N2O on Cl-terminated Si0.5Ge0.5(100)-(2×1), with one Cl per dimer atom, coverage 0.82 per nm², reacted: split into N2 (unbound) and O (on Si), 1 N-O bond opened; r2SCAN+rVV10 (remark: not checked against measurements; one random arrangement of the alloy; other products may be lower); reactive adsorption energy from the gas (negative if exothermic) -4.22 eV
F2 adsorbed on amorphous HfO2 with 6.7 F per nm², coverage 0.84 per nm², reacted: split into 2 × F (on Hf), 1 F-F bond opened; ωB97M-V//r2SCAN+rVV10 (remark: not checked against measurements; one small patch, and a learned potential made the glass; the surface is metastable, as it has a lower form; other products may be lower); reactive adsorption energy from the gas (negative if exothermic) -3.97 eV
MoF6/bixbyite-Y2O3(111) (clean surface), coverage 0.52 per nm², reacted: split into MoF5 (on O and Y) and F (on Y), 1 Mo-F bond opened; rev-vdW-DF2//r2SCAN+rVV10 (remark: not checked against measurements; other products may be lower); reactive adsorption energy from the gas (negative if exothermic) -3.37 eV
C2H4 on the Ge(100)-(2×1):H surface, one H on every dimer atom, coverage 0.78 per nm², reacted: C2H5 (with H from the surface, on Ge); ωB97M-V//r2SCAN+rVV10 (remark: not checked against measurements; other products may be lower); reactive adsorption energy from the gas (negative if exothermic) -1.47 eV
MoO2Cl2 adsorbed on bare Si(111), with adatoms and rest atoms (2×2), coverage 0.65 per nm², reacted: split into MoO2Cl (on Si) and Cl (on Si), 1 Mo-Cl bond opened; r2SCAN+rVV10 (remark: this method missed its lab check; other products may be lower); reactive adsorption energy from the gas (negative if exothermic) -3.99 eV
GaMe3 adsorbed on bare rutile GeO2(110), coverage 0.93 per nm², reacted: split into GaC2H6 (on O) and CH3 (on Ge), 1 Ga-C bond opened; r2SCAN+rVV10 (remark: not checked against measurements; depends on the slab's thickness; other products may be lower); reactive adsorption energy from the gas (negative if exothermic) -2.76 eV
adsorbed NF3 on fluorinated bixbyite-phase In2O3(111) with a bridging F density of 3.4 nm⁻², coverage 0.56 per nm², reacted: split into NO (with O from the surface, unbound) and 3 × F (on In), 3 F-N bonds opened; ωB97M-V//r2SCAN+rVV10 (remark: not checked against measurements; other products may be lower); reactive adsorption energy from the gas (negative if exothermic) -4.59 eV
SiMe2Cl2 adsorbed on bare monoclinic ZrO2(-111), coverage 0.75 per nm², reacted: split into SiC2H6Cl (on O and Zr) and Cl (on Zr), 1 Si-Cl bond opened; r2SCAN+rVV10 (remark: not checked against measurements; other products may be lower); reactive adsorption energy from the gas (negative if exothermic) -2.79 eV
Ti(OiPr)4 adsorbed on bare Ti(0001), coverage 0.64 per nm², reacted: split into TiC9H20O3 (on Ti), H (on Ti) and C3H7O (on Ti), 1 Ti-O and 1 C-H bonds opened; r2SCAN+rVV10 (remark: this method missed its lab check; the slab's magnetism is unchecked; the slab's magnetism is probably much exaggerated; other products may be lower); reactive adsorption energy from the gas (negative if exothermic) -5.30 eV
H2O2/Pd(111), clean surface, coverage 0.95 per nm², reacted: split into 2 × OH (on Pd), 1 O-O bond opened; RPBE (remark: the same calculation in r2SCAN+rVV10 missed its lab check; other products may be lower); reactive adsorption energy from the gas (negative if exothermic) -1.78 eV
EtOH adsorbed on hydroxylated tetragonal SrTiO3(001), SrO-ended, with 3.3 OH that bridge two Sr and 3.3 lattice OH per nm², coverage 0.83 per nm², reacted: split into C2H5O (on Sr) and H (on O), 1 O-H bond opened; ωB97M-V//r2SCAN+rVV10 (remark: not checked against measurements; the real surface's reconstruction is left out; the surface is metastable, as it has a lower form; other products may be lower); reactive adsorption energy from the gas (negative if exothermic) -1.13 eV
SiH2I2 on clean GaN(10-10), coverage 1.01 per nm², reacted: split into SiH2I (on Ga and N) and I (on Ga), 1 I-Si bond opened; ωB97M-V//r2SCAN+rVV10 (remark: not checked against measurements; other products may be lower); reactive adsorption energy from the gas (negative if exothermic) -3.75 eV
acetic acid adsorbed on α-cristobalite SiO2(101) with 4.9 Si-H per nm², coverage 0.61 per nm², reacted: C2H5O2 (with H from the surface, on Si); HSE06-D3//r2SCAN+rVV10 (remark: not checked against measurements; other products may be lower); reactive adsorption energy from the gas (negative if exothermic) -1.51 eV
SiH2Cl2 on the fluorinated α-Al2O3 (0001) face with 5.1 on-top F and 5.1 bridging F per square nanometre, coverage 0.73 per nm², reacted: split into SiH2Cl (on F) and Cl (on Al), 1 Si-Cl bond opened; rev-vdW-DF2//r2SCAN+rVV10 (remark: not checked against measurements; other products may be lower); reactive adsorption energy from the gas (negative if exothermic) -0.82 eV
SiHMe3 adsorbed on bare Ta(110), coverage 0.81 per nm², reacted: split into SiC3H9 (on Ta) and H (on Ta), 1 Si-H bond opened; rev-vdW-DF2 (remark: the same calculation in r2SCAN+rVV10 missed its lab check; other products may be lower); reactive adsorption energy from the gas (negative if exothermic) -2.04 eV
GaEt3 adsorbed on bare Cu2O(111), coverage 0.81 per nm², reacted: split into GaC4H10 (on O) and CuC2H5O (with CuO from the surface, unbound), 1 Ga-C bond opened; r2SCAN+rVV10 (remark: not checked against measurements; other products may be lower); reactive adsorption energy from the gas (negative if exothermic) -2.88 eV